DFT results

Na₂Mn₃O₇ in P1̄ was studied in r2SCAN+U, where its r2SCAN+U BTE phonon MFP at 50% thermal conductivity accumulation at 300 K equals 51.6 nm and its relative weight of four-phonon processes in the scattering of heat-conducting phonons at 300 K (r2SCAN+U Boltzmann transport) equals 7.0 %. Within r2SCAN+U, CaCoF₆ in R3̄ is found to have a r2SCAN+U BTE phonon MFP at 50% thermal conductivity accumulation at 300 K of 12.1 nm and a relative weight of four-phonon processes in the scattering of heat-conducting phonons at 300 K (r2SCAN+U Boltzmann transport) of 29.8 %. Within r2SCAN+U, Mg₂Co₃O₈ in P1̄ is found to have a r2SCAN+U BTE phonon MFP at 50% thermal conductivity accumulation at 300 K of 56.5 nm and a relative weight of four-phonon processes in the scattering of heat-conducting phonons at 300 K (r2SCAN+U Boltzmann transport) of 4.0 %. NiGaW₂O₈ in Pc was studied in r2SCAN+U, where its r2SCAN+U BTE phonon MFP at 50% thermal conductivity accumulation at 300 K equals 44.8 nm and its relative weight of four-phonon processes in the scattering of heat-conducting phonons at 300 K (r2SCAN+U Boltzmann transport) equals 4.1 %. Within r2SCAN+U, wolframite-type MnMoO₄ is found to have a r2SCAN+U BTE phonon MFP at 50% thermal conductivity accumulation at 300 K of 11.5 nm and a relative weight of four-phonon processes in the scattering of heat-conducting phonons at 300 K (r2SCAN+U Boltzmann transport) of 5.9 %. Within r2SCAN+U, CaCr₂O(PO₄)₂ in Pnma is found to have a r2SCAN+U BTE phonon MFP at 50% thermal conductivity accumulation at 300 K of 17.8 nm and a relative weight of four-phonon processes in the scattering of heat-conducting phonons at 300 K (r2SCAN+U Boltzmann transport) of 20.1 %. Sm₂MnTiO₆ in P2₁/c was studied in r2SCAN+U, where its r2SCAN+U BTE phonon MFP at 50% thermal conductivity accumulation at 300 K equals 49.3 nm and its relative weight of four-phonon processes in the scattering of heat-conducting phonons at 300 K (r2SCAN+U Boltzmann transport) equals 9.5 %. Na3Fe(PO4)2 in C2/c was studied in r2SCAN+U, where its r2SCAN+U BTE phonon MFP at 50% thermal conductivity accumulation at 300 K equals 4.2 nm and its relative weight of four-phonon processes in the scattering of heat-conducting phonons at 300 K (r2SCAN+U Boltzmann transport) equals 26.8 %. Cu₅O₂(AsO₄)₂ in P1̄ was studied in r2SCAN+U, where its r2SCAN+U BTE phonon MFP at 50% thermal conductivity accumulation at 300 K equals 23.5 nm and its relative weight of four-phonon processes in the scattering of heat-conducting phonons at 300 K (r2SCAN+U Boltzmann transport) equals 23.0 %. Within r2SCAN+U, Li₄Co₃Ti₃Nb₂O₁₆ in Cm is found to have a r2SCAN+U BTE phonon MFP at 50% thermal conductivity accumulation at 300 K of 28.5 nm, a relative weight of four-phonon processes in the scattering of heat-conducting phonons at 300 K (r2SCAN+U Boltzmann transport) of 13.0 % and a κL/κL,bulk for 50 nm grains at 300 K (r2SCAN+U) of 68.9 %. Within r2SCAN+U, weberite-type Ba₂U₂O₇ is found to have a r2SCAN+U BTE phonon MFP at 50% thermal conductivity accumulation at 300 K of 3.4 nm and a relative weight of four-phonon processes in the scattering of heat-conducting phonons at 300 K (r2SCAN+U Boltzmann transport) of 17.7 %. Within r2SCAN+U, CaMg14FeO16 in Pmmm is found to have a r2SCAN+U BTE phonon MFP at 50% thermal conductivity accumulation at 300 K of 146.6 nm and a relative weight of four-phonon processes in the scattering of heat-conducting phonons at 300 K (r2SCAN+U Boltzmann transport) of 4.6 %. La₂MnZrO₆ in P2₁/c was studied in r2SCAN+U, where its r2SCAN+U BTE phonon MFP at 50% thermal conductivity accumulation at 300 K equals 33.9 nm and its relative weight of four-phonon processes in the scattering of heat-conducting phonons at 300 K (r2SCAN+U Boltzmann transport) equals 9.0 %. murdochite-type Ni₆MnO₈ in Fm3̄m was studied in r2SCAN+U, where its r2SCAN+U BTE phonon MFP at 50% thermal conductivity accumulation at 300 K equals 121.8 nm and its relative weight of four-phonon processes in the scattering of heat-conducting phonons at 300 K (r2SCAN+U Boltzmann transport) equals 5.0 %. Within r2SCAN+U, FeO in C2/c is found to have a r2SCAN+U BTE phonon MFP at 50% thermal conductivity accumulation at 300 K of 19.1 nm and a relative weight of four-phonon processes in the scattering of heat-conducting phonons at 300 K (r2SCAN+U Boltzmann transport) of 7.5 %. CrTiSbO₆ in P4₂nm was studied in r2SCAN+U, where its r2SCAN+U BTE phonon MFP at 50% thermal conductivity accumulation at 300 K equals 98.1 nm and its relative weight of four-phonon processes in the scattering of heat-conducting phonons at 300 K (r2SCAN+U Boltzmann transport) equals 2.8 %. Within r2SCAN+U, NaMnSi₂O₆ pyroxene is found to have a r2SCAN+U BTE phonon MFP at 50% thermal conductivity accumulation at 300 K of 38.3 nm and a relative weight of four-phonon processes in the scattering of heat-conducting phonons at 300 K (r2SCAN+U Boltzmann transport) of 9.7 %. Within r2SCAN+U, sarcopside-type Ni3(PO4)2 in P21/c is found to have a r2SCAN+U BTE phonon MFP at 50% thermal conductivity accumulation at 300 K of 48.5 nm, a relative weight of four-phonon processes in the scattering of heat-conducting phonons at 300 K (r2SCAN+U Boltzmann transport) of 3.5 % and a relative increase in r²SCAN+U κph at T = 300 K with isotope scattering switched off of 0.96 %. LiMnVO₄ in Cmcm was studied in r2SCAN+U, where its r2SCAN+U BTE phonon MFP at 50% thermal conductivity accumulation at 300 K equals 21.7 nm and its relative weight of four-phonon processes in the scattering of heat-conducting phonons at 300 K (r2SCAN+U Boltzmann transport) equals 6.7 %. FeCrTeO₆ in P4₂nm was studied in r2SCAN+U, where its r2SCAN+U BTE phonon MFP at 50% thermal conductivity accumulation at 300 K equals 102.1 nm and its relative weight of four-phonon processes in the scattering of heat-conducting phonons at 300 K (r2SCAN+U Boltzmann transport) equals 2.9 %. YMnFeO₅ in Pbam was studied in r2SCAN+U, where its r2SCAN+U BTE phonon MFP at 50% thermal conductivity accumulation at 300 K equals 67.7 nm and its relative weight of four-phonon processes in the scattering of heat-conducting phonons at 300 K (r2SCAN+U Boltzmann transport) equals 2.9 %. Within r2SCAN+U, Na₂Ni₃O₅ in P1̄ is found to have a r2SCAN+U BTE phonon MFP at 50% thermal conductivity accumulation at 300 K of 33.0 nm and a relative weight of four-phonon processes in the scattering of heat-conducting phonons at 300 K (r2SCAN+U Boltzmann transport) of 4.2 %. KCrO2 in P63/mmc was studied in r2SCAN+U, where its r2SCAN+U BTE phonon MFP at 50% thermal conductivity accumulation at 300 K equals 25.9 nm and its relative weight of four-phonon processes in the scattering of heat-conducting phonons at 300 K (r2SCAN+U Boltzmann transport) equals 5.3 %. Within r2SCAN+U, Li2BaMnV2O8 in P-3 is found to have a r2SCAN+U BTE phonon MFP at 50% thermal conductivity accumulation at 300 K of 22.5 nm and a relative weight of four-phonon processes in the scattering of heat-conducting phonons at 300 K (r2SCAN+U Boltzmann transport) of 9.0 %. Within r2SCAN+U, HoCrTeO₆ in P3̄1c is found to have a r2SCAN+U BTE phonon MFP at 50% thermal conductivity accumulation at 300 K of 59.4 nm and a relative weight of four-phonon processes in the scattering of heat-conducting phonons at 300 K (r2SCAN+U Boltzmann transport) of 3.8 %. Within r2SCAN+U, Na₂Cu₅Si₄O₁₄ in P1̄ is found to have a r2SCAN+U BTE phonon MFP at 50% thermal conductivity accumulation at 300 K of 41.9 nm, a relative weight of four-phonon processes in the scattering of heat-conducting phonons at 300 K (r2SCAN+U Boltzmann transport) of 11.9 % and a κL/κL,bulk for 50 nm grains at 300 K (r2SCAN+U) of 57.6 %. Within r2SCAN+U, Ca₂Co(SO₃)₃ in P1̄ is found to have a r2SCAN+U BTE phonon MFP at 50% thermal conductivity accumulation at 300 K of 18.0 nm and a relative weight of four-phonon processes in the scattering of heat-conducting phonons at 300 K (r2SCAN+U Boltzmann transport) of 12.3 %. BiMnO₃ in Pnma was studied in r2SCAN+U, where its r2SCAN+U BTE phonon MFP at 50% thermal conductivity accumulation at 300 K equals 2.9 nm and its relative weight of four-phonon processes in the scattering of heat-conducting phonons at 300 K (r2SCAN+U Boltzmann transport) equals 22.7 %. Within r2SCAN+U, YCrO3 in Pnma is found to have a r2SCAN+U BTE phonon MFP at 50% thermal conductivity accumulation at 300 K of 64.0 nm, a relative weight of four-phonon processes in the scattering of heat-conducting phonons at 300 K (r2SCAN+U Boltzmann transport) of 5.6 % and a relative increase in r²SCAN+U κph at T = 300 K with isotope scattering switched off of 0.3 %. ZnNiO₂ in R3̄m was studied in r2SCAN+U, where its r2SCAN+U BTE phonon MFP at 50% thermal conductivity accumulation at 300 K equals 33.6 nm and its relative weight of four-phonon processes in the scattering of heat-conducting phonons at 300 K (r2SCAN+U Boltzmann transport) equals 10.8 %. Within r2SCAN+U, Li4Ni(PO4)2 in P21/c is found to have a r2SCAN+U BTE phonon MFP at 50% thermal conductivity accumulation at 300 K of 9.0 nm and a relative weight of four-phonon processes in the scattering of heat-conducting phonons at 300 K (r2SCAN+U Boltzmann transport) of 19.0 %. Sr₂Mn(CO₃)F₅ in P2₁/c was studied in r2SCAN+U, where its r2SCAN+U BTE phonon MFP at 50% thermal conductivity accumulation at 300 K equals 8.2 nm and its relative weight of four-phonon processes in the scattering of heat-conducting phonons at 300 K (r2SCAN+U Boltzmann transport) equals 14.8 %.